First-principles data

crystal	symmetry	functional	remark	result
Sb2Se2Te	No. 166	PBE+D4	doubtful: the gap is so narrow that the bands may be crossed or inverted	calculated bandgap energy 0.14 eV
ordered RuTe1.25Se0.75	No. 146	PET-OMat-S (machine-learned potential)	-	heat of formation -0.33 eV per atom